Simulation summary

| crystal | symmetry | system | functional | remark | VBM depth below vacuum [eV] |
|---|---|---|---|---|---|
| BeHgS2 | R3m | (11-20) surface, 7.5 Å film | LDA+SOC | - | 6.12 |
| InAl2B2As5 (11-20) | R3m | 5.7 Å slab | GGA-PBEsol | - | 4.49 |
| ordered ZnS0.25Se0.5Te0.25 (11-20) | R3m | 4.0 Å slab | HSE | - | 6.37 |
| AcOCl | P4/nmm | (100) surface, 10.5 Å film | SCAN | - | 5.34 |
| Cs3Ag2Cl3Br2 | I4/mmm | (100) surface, 7.7 Å film | HISS | - | 6.21 |
| MgSbSe2Br | - | slab cut parallel to the (110) plane, thickness ≈ 11 Å, indices referred to the ordered cell, Cl substituted for the outermost Br | HISS+SOC | - | 6.42 |
| CsLuTe2 (11-20) | R-3m | 6.6 Å slab | r²SCAN | - | 3.99 |
| TiSnPtSe6 | P312 | two-dimensional crystal, layer count 4 | HSE | - | 6.16 |
| RbHS | Cmcm | (100) surface, 7.3 Å film | MS1 | - | 4.36 |
| ZnB2C8N8 | P-3m1 | sheet, 2 layers | r2SCAN+D3(BJ) | - | 10.11 |
| Fr2RbLuF6 (110) | Fm-3m | 13.6 Å slab | HSE | - | 8.39 |
| InGaNAs (110) | Pmc2_1 | 9.9 Å slab | N12 | - | 4.83 |
| Fr2Na3Br5 (010) | C2/m | 7.0 Å slab | GGA-PBEsol | doubtful: the cell may not be fully relaxed | 5.22 |
| CoC4N2H8O4 | C2/m | two-dimensional crystal, layer count 2 | r2SCAN+D3(BJ) | - | 5.01 |
| Ca4N2ClI | R-3m | (11-20) surface, 7.4 Å film | SOGGA | - | 3.28 |
| InAlSb2 | P-4m2 | (100) surface, 15.7 Å film | r²SCAN | - | 4.82 |
| ordered GeSb2S0.5Te3.5 | Pm | two-dimensional crystal, 1L | HSE12s+SOC | doubtful | 5.69 |
| ordered In0.25Ga0.75Se0.875S0.125 | - | tellurium replacing selenium (Te(Se)) (site 1 of 7) in a sheet, 1 out of 14 | PBEsol+D3(BJ) | - | 5.52 |
| Sr2SnO2S2 (010) | C2/m | 5.7 Å slab | r2SCAN+D3(BJ) | - | 3.90 |
| K2CdSiTe4 | - | slab cut parallel to the (100) plane, thickness ≈ 13 Å, indices referred to the ordered cell, Se substituted for the outermost Te | HSE12s | - | 5.79 |
| LiLa2TaO6 (11-20) | R-3 | 11.3 Å slab | mBEEF | doubtful: the cells may differ in a second way, such as a distortion that only some of them made, so their differences needn't come from the stated change | 6.89 |
| ordered Ga0.75Al0.25P0.75Sb0.25 (11-20) | R3m | 9.9 Å slab | HSE | - | 5.24 |
| antifluorite magnesium methanide (111) | - | 12.5 Å slab | WC | - | 3.02 |
| ordered GaP0.75Sb0.25 (010) | Cm | 7.9 Å slab | GGA-PBEsol | - | 5.11 |